Simulation summary

monolayer HfS₂ supported by a polar CuInP₂Se₆ monolayer (√3×√3/1×1 supercell, twist angle 30°, polar layer strained to match, its polarization pointing toward HfS₂, which is on its Cu side) was studied in r2SCAN+rVV10 (remark: not checked against measurements), where its ΔE_v (HfS₂ edge minus polar-layer edge) equals -1.195 eV, its HfS₂ VB edge position relative to E_vac below the polar layer equals -7.011 eV, its conduction band offset of HfS₂ relative to the polar layer equals -1.122 eV and its E_C of HfS₂ relative to E_vac on the polar-layer side of the stack equals -5.390 eV.

monolayer WSe₂ supported by a polar CuBiP₂Se₆ monolayer (cells: 2×2 on 1×1, strained to fit: polar layer, polar-layer dipole: away from WSe₂, contact side: Cu-free) was studied in optB86b-vdW (remark: not checked against measurements), where its ΔE_v (WSe₂ edge minus polar-layer edge) equals 0.666 eV and its WSe₂ VB edge position relative to E_vac below the polar layer equals -4.977 eV.

Within r2SCAN+rVV10, monolayer HfS₂ supported by a polar CuBiP₂S₆ monolayer (√3×√3-on-1×1 heterostructure, rotation angle θ = 30°, misfit strain in the polar layer, which is polarized away from the HfS₂ on its Cu-free side) (remark: not checked against measurements) is found to have a ΔE_v (HfS₂ edge minus polar-layer edge) of -0.335 eV, a HfS₂ VB edge position relative to E_vac below the polar layer of -6.409 eV, a conduction band offset of HfS₂ relative to the polar layer of -1.044 eV and an E_C of HfS₂ relative to E_vac on the polar-layer side of the stack of -4.786 eV.